Q: What does r2SCAN+rVV10 give for the KMgF3(110)/Mg(0001) interface?
A: The spacing is 2.17 Å.

Q: What does r2SCAN+rVV10 give for the corundum-type Al2O3(0001)/Al3Sc(111) interface?
A: The spacing is 2.21 Å.

Q: What does r2SCAN+rVV10 give for the K-terminated KMgF3(001)/Al3Sc(111) interface (remark: the interface didn't stay intact)?
A: The spacing is 2.52 Å.

Task: estimate the r2SCAN+rVV10 result for TiN(001) on MoO2(−101) (tugarinovite structure).
Answer: spacing 1.99 Å

Task: estimate the r2SCAN+rVV10 result for the Al-terminated Ti2AlN(0001)/Ni(111) interface.
Answer: spacing 2.00 Å

Task: estimate the r2SCAN+rVV10 result for the YF3(111)/Pb(111) interface.
Answer: spacing 2.50 Å

Q: What does r2SCAN+rVV10 give for Ta(110) on IrO2(110) (rutile structure)?
A: The spacing is 1.32 Å.

Q: What does r2SCAN+rVV10 give for the LaInO3(100)/Cu(001) interface?
A: The spacing is 1.67 Å.

Task: estimate the r2SCAN+rVV10 result for Sc(0001) on TaN(001) (rock salt structure).
Answer: spacing 1.81 Å

Q: What does r2SCAN+rVV10 give for the YAlO3(100)/Al(001) interface?
A: The spacing is 1.84 Å.

Q: What does r2SCAN+rVV10 give for the BaF2(111)/Ag(111) interface?
A: The spacing is 2.63 Å.

Q: What does r2SCAN+rVV10 give for the tetragonal zirconia-type ZrO2(001)/Ru(0001) interface?
A: The spacing is 1.79 Å.

Q: What does r2SCAN+rVV10 give for W(110) on LiGaO2(100) (β-NaFeO2 structure)?
A: The spacing is 2.03 Å.

Q: What does r2SCAN+rVV10 give for Pd(111) on SiO2(101) (α-cristobalite structure)?
A: The spacing is 2.29 Å.

Q: What does r2SCAN+rVV10 give for CuZn(110) on Al2O3(100) (β-gallia structure)?
A: The spacing is 2.89 Å.

Q: What does r2SCAN+rVV10 give for the NbC(110)/Pt3Sn(111) interface?
A: The spacing is 2.18 Å.